DFT results

Task: estimate the SevenNet-0 (machine-learned potential) result for KCuIn (F-43m).
Answer: C11 24.85 GPa, C12 -1.82 GPa and C44 -18.28 GPa

Q: What does SevenNet-l3i5 (machine-learned potential) give for LiAg2As (Fm-3m)?
A: The C11 is 64.25 GPa, the C12 is 75.41 GPa and the C44 is 24.03 GPa.

Q: What does SevenNet-l3i5 (machine-learned potential) give for RuNi2Cd (Fm-3m)?
A: The C11 is 162.3 GPa, the C12 is 164.3 GPa and the C44 is 52.95 GPa.

Q: What does PBEsol give for AuSb2 (Fm-3m)?
A: The C11 is 96.55 GPa, the C12 is 78.02 GPa and the C44 is -6.19 GPa.

Q: What does PET-OMAD-S (machine-learned potential) give for Ca2LiGe (F-43m)?
A: The C11 is 25.40 GPa, the C12 is 26.11 GPa and the C44 is 2.58 GPa.

Task: estimate the PET-OMAD-S (machine-learned potential) result for Hg2Bi (P6/mmm) (remark: doubtful: it relaxed to a cell whose proportions differ from the given one's by over 8%).
Answer: C11 58.57 GPa, C12 64.77 GPa, C13 44.70 GPa, C33 69.85 GPa and C44 -4.21 GPa

Q: What does SevenNet-l3i5 (machine-learned potential) give for Ni2AlSe2 (I4/mmm)?
A: The C11 is 37.85 GPa, the C12 is 47.27 GPa, the C13 is 47.23 GPa, the C33 is 90.72 GPa and the C44 is -33.29 GPa.

Task: estimate the PET-OMat-S (machine-learned potential) result for ordered PdIrGe0.5Si0.5 (P-6m2).
Answer: C11 200.6 GPa, C12 352.4 GPa, C13 128.2 GPa, C33 320.3 GPa and C44 60.04 GPa

Q: What does GFN1-xTB (tight binding) give for SnSi3 (P3m1) (on the lattice of GeSi3)?
A: The C11 is 144.0 GPa, the C12 is 87.90 GPa, the C13 is 75.68 GPa, the C33 is 183.6 GPa and the C44 is -2.70 GPa.

Task: estimate the PET-MAD-S 1.6 (machine-learned potential) result for ordered Ti0.5Zr0.5C (P6_3mc).
Answer: C11 211.7 GPa, C12 217.7 GPa, C13 89.43 GPa, C33 232.8 GPa and C44 93.42 GPa

Task: estimate the PET-OMAD-S (machine-learned potential) result for KGaCuAs2 (P-4m2).
Answer: C11 66.00 GPa, C12 23.55 GPa, C13 19.41 GPa, C33 72.42 GPa and C44 -23.86 GPa

Measurements on Sn (Fd-3m) find a C11 of 69 GPa (cubic, single crystal), a C12 of 29 GPa (diamond) and a C44 of 36.2 GPa (gray tin).
Q: What does CHGNet 0.3.0 (machine-learned potential) give for alpha-Sn (Fd-3m)?
A: The C11 is 38.17 GPa, the C12 is 44.78 GPa and the C44 is -9.73 GPa.